Simulation summary

With r2SCAN, we obtain for CGeSi2 in #115 (P = 2.5 GPa) a unit cell dimension a of 3.428 angstrom, a length of lattice vector c of 5.030 angstrom, a calculated density of 3.955 g cm⁻³, a mean nearest-neighbour (NN) spacing of 2.060 angstrom, a smallest first-neighbour distance of silicon of 1.984 angstrom and a maximum distance from Si to its first-shell neighbors of 1.984 angstrom.
With r2SCAN, we obtain for CuAgSn in R-3m a N(E) within ~0.2 eV of E_F of 0.300 states/eV per atom, a direction-averaged Drude plasma frequency of 6.407 eV, a bare in-plane plasma frequency ω_p,ab of 7.171 eV, a bare c-axis plasma frequency ω_p,c of 4.508 eV, a direction-averaged resistivity scaling figure of merit (ρ_0λ) of 12.85 10⁻¹⁶ Ω m² and a bulk resistivity × MFP, basal plane of 10.53 10⁻¹⁶ Ω m².
With r2SCAN, we obtain for L12 Ni3Co in Pm-3m (+0.8% biaxial strain in the (001) plane) (remark: doubtful: the cells may be in different spin or electronic states, so their differences needn't come from the stated change; without LO-TO splitting) a highest optical phonon frequency at Γ of 306 cm-1.
Calculations on AsCuZn in #186 (biaxially strained by +2.4% in the (11-20) plane) with PBEsol yield a N(E) within ~0.2 eV of E_F of 0.118 states/eV per atom, a strain energy per atom of 6.110 meV per atom and a half-trace of the in-plane stress tensor (compression negative) of 2.318 GPa.
Calculations on TiBiSe2 in P-6m2 with PBEsol yield a net spin moment of 0.09 Bohr magnetons per atom.
With r2SCAN+D3(BJ), we obtain for GeO4Si in #9 a static dielectric constant κ of 4.5.
Calculations on HfTiZr2 in #123 with HSE06 yield a lowest optical-branch frequency at the BZ center (negative for an imaginary mode) of 85.46 cm-1.
With HSE06, we obtain for AsCu2 in #129 (remark: doubtful: it includes the strain energy of another functional's geometry) a heat of formation of -0.03 eV atom⁻¹.